When vacancy-mediated migration of In in ZrB₂ (space group P6/mmm, no. 191) (substituting for Zr, as a complex with a vacant Zr site) is calculated with r2SCAN (remark: not checked against measurements; may not be converged with the cell's size), the solute–vacancy binding energy (positive = attractive) is 0.13 eV.
When vacancy-mediated migration of Nb in HfB₂ (space group P6/mmm, no. 191) (substituting for Hf, as a complex with a vacant Hf site) is calculated with r2SCAN (remark: not checked against measurements; may not be converged with the cell's size), the solute–vacancy binding energy (positive = attractive) is 0.31 eV.
We ran PBEsol on r2SCAN geometries on Sn migration by the vacancy mechanism in IrSi (space group Pnma) (on Si's site, paired with a vacancy of Si, axes b < a < c) (remark: not checked against measurements) and found that its solute–vacancy binding energy (positive = attractive) is 0.36 eV.
When vacancy-mediated migration of Mn in IrO₂ (space group P4₂/mnm, no. 136) (substituting for Ir, as a complex with a vacant Ir site) is calculated with PBEsol on r2SCAN geometries (remark: not checked against measurements), the solute–vacancy binding energy (positive = attractive) is 0.09 eV.
When vacancy-mediated migration of K in Ti₃SiC₂ (space group P6₃/mmc, no. 194) (substituting for Si, as a complex with a vacant Si site) is calculated with RPBE on r2SCAN geometries (remark: not checked against measurements), the solute–vacancy binding energy (positive = attractive) is -0.05 eV.
We ran RPBE on r2SCAN geometries on vacancy-mediated migration of Zn in Nb₂N (space group P3̄1m, no. 162) (substituting for Nb, as a complex with a vacant Nb site) (remark: not checked against measurements) and found that its solute–vacancy binding energy (positive = attractive) is 0.15 eV.
When vacancy-mediated migration of Sb in ScAl (space group Pm3̄m, no. 221) (substituting for Al, as a complex with a vacant Al site) is calculated with PBEsol on r2SCAN geometries (remark: not checked against measurements), the solute–vacancy binding energy (positive = attractive) is 0.36 eV.
When vacancy-mediated migration of Rh in IrAl (space group Pm3̄m, no. 221) (substituting for Ir, as a complex with a vacant Ir site) is calculated with r2SCAN (remark: not checked against measurements; the ideal crystal is unstable in this method), the solute–vacancy binding energy (positive = attractive) is -0.01 eV.
When vacancy-mediated migration of Rh in TaSi₂ (space group P6₂22, no. 180) (substituting for Si, as a complex with a vacant Si site) is calculated with RPBE on r2SCAN geometries (remark: not checked against measurements), the solute–vacancy binding energy (positive = attractive) is 0.24 eV.
We ran r2SCAN on vacancy-mediated migration of Bi in NbB₂ (space group P6/mmm, no. 191) (substituting for Nb, as a complex with a vacant Nb site) (remark: not checked against measurements; the ideal crystal is unstable in this method) and found that its solute–vacancy binding energy (positive = attractive) is 0.43 eV.
When vacancy-mediated migration of Bi in TiSi (space group Pnma, no. 62) (replacing silicon, paired with a silicon vacancy, with b < c < a) is calculated with PBEsol on r2SCAN geometries (remark: not checked against measurements), the solute–vacancy binding energy (positive = attractive) is 1.28 eV.
When Hf migration by the vacancy mechanism in RhSi (space group Pnma) (on Rh's site, paired with a vacancy of Rh, axes b < a < c) is calculated with r2SCAN (remark: not checked against measurements; may not be converged with the cell's size), the solute–vacancy binding energy (positive = attractive) is 0.38 eV.
When vacancy-mediated migration of K in ZrC (space group Fm3̄m, no. 225) (substituting for Zr, as a complex with a vacant Zr site) is calculated with RPBE on r2SCAN geometries (remark: not checked against measurements), the solute–vacancy binding energy (positive = attractive) is 4.16 eV.
We ran PBEsol on r2SCAN geometries on vacancy-mediated migration of Sb in WC (space group P6̄m2, no. 187) (substituting for W, as a complex with a vacant W site) (remark: not checked against measurements) and found that its solute–vacancy binding energy (positive = attractive) is 0.74 eV.
When vacancy-mediated migration of Hf in Pd₂Si (space group P6̄2m, no. 189) (substituting for Pd, as a complex with a vacant Pd site) is calculated with optB86b-vdW on r2SCAN geometries (remark: not checked against measurements; the whole cell distorts, so it may depend on the cell's size), the solute–vacancy binding energy (positive = attractive) is 0.17 eV.
When vacancy-mediated migration of Ru in NbSi₂ (space group P6₂22, no. 180) (substituting for Nb, as a complex with a vacant Nb site) is calculated with RPBE on r2SCAN geometries (remark: not checked against measurements), the solute–vacancy binding energy (positive = attractive) is 0.33 eV.
We ran RPBE on r2SCAN geometries on vacancy-mediated migration of Rh in OsAl (space group Pm3̄m, no. 221) (substituting for Al, as a complex with a vacant Al site) (remark: not checked against measurements; a lower, disordered structure isn't counted; in the lowest pair an atom of Os has filled the Al vacancy and left its own site empty) and found that its solute–vacancy binding energy (positive = attractive) is 0.85 eV.
When vacancy-mediated migration of La in PtAl₂ (space group Fm3̄m, no. 225) (substituting for Al, as a complex with a vacant Al site) is calculated with optB86b-vdW on r2SCAN geometries (remark: not checked against measurements; may not be converged with the cell's size; the host rearranges differently round the pair and the lone vacancy), the solute–vacancy binding energy (positive = attractive) is 1.40 eV.
We ran r2SCAN on vacancy-mediated migration of Fe in TaN (space group P6̄m2, no. 187) (substituting for Ta, as a complex with a vacant Ta site) (remark: not checked against measurements) and found that its solute–vacancy binding energy (positive = attractive) is 0.41 eV.
When vacancy-mediated migration of Sb in TiN (space group Fm3̄m, no. 225) (substituting for Ti, as a complex with a vacant Ti site) is calculated with PBEsol on r2SCAN geometries (remark: not checked against measurements), the solute–vacancy binding energy (positive = attractive) is 0.41 eV.
When Pd migration by the vacancy mechanism in MoSi2 (space group I4/mmm) (on Mo's site, paired with a vacancy of Mo) is calculated with PBEsol on r2SCAN geometries (remark: not checked against measurements; may not be converged with the cell's size), the solute–vacancy binding energy (positive = attractive) is 0.25 eV.
We ran PBEsol on r2SCAN geometries on vacancy-mediated migration of Mg in AuAl₂ (space group Fm3̄m, no. 225) (substituting for Al, as a complex with a vacant Al site) (remark: not checked against measurements) and found that its solute–vacancy binding energy (positive = attractive) is 0.09 eV.
When vacancy-mediated migration of Ge in Ti₂CN (space group I4₁/amd, no. 141) (ordered compound, not a random alloy, X_Ti–V_Ti pair (X = migrating atom)) is calculated with PBEsol on r2SCAN geometries (remark: not checked against measurements), the solute–vacancy binding energy (positive = attractive) is 0.25 eV.
When vacancy-mediated migration of Co in Ru₂Al₃ (space group I4/mmm, no. 139) (substituting for Ru, as a complex with a vacant Ru site) is calculated with PBEsol on r2SCAN geometries (remark: not checked against measurements), the solute–vacancy binding energy (positive = attractive) is 0.11 eV.
When vacancy-mediated migration of Ta in TiSi₂ (space group Cmcm, no. 63) (substituting for Ti, with an Ti vacancy partner, cell setting a < c < b) is calculated with optB86b-vdW on r2SCAN geometries (remark: not checked against measurements), the solute–vacancy binding energy (positive = attractive) is 0.15 eV.
We ran optB86b-vdW on r2SCAN geometries on vacancy-mediated migration of Ir in RuSi (space group Pm3̄m, no. 221) (substituting for Si, as a complex with a vacant Si site) (remark: not checked against measurements) and found that its solute–vacancy binding energy (positive = attractive) is 0.15 eV.
We ran r2SCAN on Be migration by the vacancy mechanism in Ni2Al3 (space group P-3m1) (on Ni's site, paired with a vacancy of Ni) (remark: not checked against measurements) and found that its solute–vacancy binding energy (positive = attractive) is 0.05 eV.
When K migration by the vacancy mechanism in TiAl3 (space group I4/mmm) (on Al's site, paired with a vacancy of Al) is calculated with r2SCAN (remark: not checked against measurements), the solute–vacancy binding energy (positive = attractive) is 0.94 eV.
We ran r2SCAN on vacancy-mediated migration of Be in RuTi (space group Pm3̄m, no. 221) (substituting for Ru, as a complex with a vacant Ru site) (remark: not checked against measurements; a structure wasn't relaxed in its final electronic state) and found that its solute–vacancy binding energy (positive = attractive) is 0.01 eV.
When vacancy-mediated migration of Au in Ni₃Si (space group Pm3̄m, no. 221) (substituting for Ni, as a complex with a vacant Ni site) is calculated with optB86b-vdW on r2SCAN geometries (remark: not checked against measurements), the solute–vacancy binding energy (positive = attractive) is 0.37 eV.